{"compound": "KRbTeZn", "space_group": "F-43m, #216", "method": "PBEsol", "shear modulus (Hill average) [GPa]": 7.56, "Young's modulus (Hill average) [GPa]": 19.42, "elastic constant C11 [GPa]": 22.01, "elastic constant C12 [GPa]": 11.52, "elastic constant C44 [GPa]": 9.66}
{"compound": "SnGeS4", "space_group": "P-42c", "system": "on the lattice of SnGeSe4", "method": "r²SCAN", "shear modulus (Hill average) [GPa]": 10.40, "Young's modulus (Hill average) [GPa]": 25.07, "elastic constant C11 [GPa]": 26.99, "elastic constant C12 [GPa]": -0.15, "elastic constant C13 [GPa]": 12.28}
{"compound": "Cl6Cs2FeLi", "space_group": "Fm-3m, #225", "method": "SevenNet-l3i5 (machine-learned potential)", "remark": "not the ground state", "shear modulus (Hill average) [GPa]": 9.35, "Young's modulus (Hill average) [GPa]": 24.93, "elastic constant C11 [GPa]": 31.10, "elastic constant C12 [GPa]": 21.83, "elastic constant C44 [GPa]": 14.91, "Poisson's ratio (Hill average)": 0.333}
{"compound": "As2CuNiSr2", "space_group": "P-6m2, #187", "method": "MACE-MPA-0 (machine-learned potential)", "shear modulus (Hill average) [GPa]": 38.36, "Young's modulus (Hill average) [GPa]": 94.79, "elastic constant C11 [GPa]": 129.8, "elastic constant C12 [GPa]": 41.64, "elastic constant C13 [GPa]": 28.25, "elastic constant C33 [GPa]": 92.52}